With HISS, we obtain for the (11-20) surface plane of CsMnBiCl6 (P312) (3.4 Å film) an IP of 7.69 eV.
Calculations on Y3ZrIr8 (Cm) with HSE06 (remark: doubtful: the average over energy may be far from the value at the Fermi level itself, and can even change the other way) yield a near-Fermi-level density of states (DOS, window half-width ≈ 0.4 eV) of 0.517 states/eV per atom.
With r2SCAN+SOC, we obtain for the (110) surface of Mg4ZrAg5 (P4/mmm) (4.5 Å film) a near-Fermi-level density of states (DOS, window half-width ≈ 0.2 eV) of 0.690 states/eV per atom.
With r2SCAN+rVV10, we obtain for the I_Br defect (site 1 of 2) in KSr2InBr6 (R3) (1 in 18) a calculated maximum gap around the Fermi energy of 3.718 eV and a calculated ε(lowest unoccupied) − ε(highest occupied) of 3.718 eV.
Calculations on the (1 0 0) surface plane of ordered Ga0.2Al0.8P0.4As0.6 (I-4m2) (4.0 Å film) with HISS yield a calculated lowest direct bandgap of 3.096 eV.
With SCAN+rVV10, we obtain for the (11-20) surface plane of Ba2MgAu (R3m) (4.7 Å film) (remark: doubtful) a near-Fermi-level density of states (DOS, window half-width ≈ 0.2 eV) of 0.865 states/eV per atom.
Calculations on the Ga_Sn defect (site 2 of 2) in ZrNbSn2S8 (Pm) (1 in 8) with r2SCAN+D3(BJ) (remark: doubtful: a label or description may not fit the structure that was computed) yield an average distance from the impurity site to the 6 nearest atoms of 2.838 Å.
With r2SCAN+D3(BJ)-ATM, we obtain for the (11-20) surface of Cd3Hg2SeTe4 (R3m) (6.8 Å film) a calculated lowest direct bandgap of 1.478 eV.
With r2SCAN, we obtain for the (11-20) surface plane of Zr2TaSiC4 (P3m1) (5.1 Å film) a near-Fermi-level density of states (DOS, window half-width ≈ 0.2 eV) of 0.286 states/eV per atom.
Calculations on ordered HfNbSe0.5S1.5Te2 (P1) with rVV10 yield an energy relative to the composition-weighted average of HfNbSe2Te2 and HfNbS2Te2 in their Cm forms of 4.907 meV atom⁻¹.
With PET-OMat-S (machine-learned potential), we obtain for Ir3Cu4Al3 (P2/m) a heat of formation of -0.27 eV per atom.
Calculations on the (1 0 0) surface plane of TiPtPdAu (I-4m2) (5.9 Å film) with r2SCAN yield a surface energy per unit area of 2.08 J/m².
With PBEsol, we obtain for the Vac_Pt× defect (site 5 of 5) in Pt7Cu5 (Pmm2) (36-atom cell, Cu-rich) an E_form of 1.38 eV.
With HSEsol, we obtain for a sheet of W2MoS4Te2 (remark: doubtful) an IP of 5.11 eV.
Calculations on D019 WCo3 with HSE12s yield a near-Fermi-level density of states (DOS, window half-width ≈ 0.4 eV) of 0.400 states/eV per atom, a spin polarization around the Fermi energy of -7.00 % and a largest local spin magnetic moment μ_spin of 2.423 μ_B.
Calculations on the (100) surface of YNbSn (P4/nmm) (10.4 Å film) with rev-vdW-DF2 (remark: doubtful: it includes the strain energy of another functional's geometry) yield a surface energy per unit area of 1.55 J/m².
Calculations on the Pb_Li defect (site 1 of 2) in wurtz-kesterite Li2ZnSnSe4 (1 in 8) with SCAN+rVV10 (remark: doubtful: it includes the strain energy of another functional's geometry) yield a ΔE_sub of 2.89 eV.
Calculations on NaMg2AlS4 (I-42m) with HSE06 yield a mean atomic volume of 22.7 Å³ per atom.
Calculations on the (0 1 0) surface plane of ordered Hg0.6Zn0.4Se0.2Te0.8 (Imm2) (8.9 Å film) with HSE06 yield an IP of 5.40 eV.
Calculations on the (11-20) surface plane of Ba4PdCuZn2 (P-6m2) (11.2 Å film) with HSE06 (remark: doubtful: it includes the strain energy of another functional's geometry) yield a surface energy per unit area of 0.46 J/m².
With r2SCAN, we obtain for SrSn2Se3 (P-3m1) an electron band mass of 0.19 mₑ.
Calculations on the Hf_Sn defect in MgCu2SnTe4 (I-42m) (1 in 4) with MACE-MPA-0 (machine-learned potential) yield a ΔE_sub of -0.64 eV.
Calculations on the Zn_Al defect in In2AlSb3 (Cmc21) (1 in 4) with r2SCAN (remark: doubtful: it includes the strain energy of another functional's geometry) yield a ΔE_sub of 0.06 eV.
With rMS-RPBEl, we obtain for a (10-10) film of LiYCu2P2 (about 14 Å thick, with Au for the outermost Cu) a work function φ of 4.19 eV.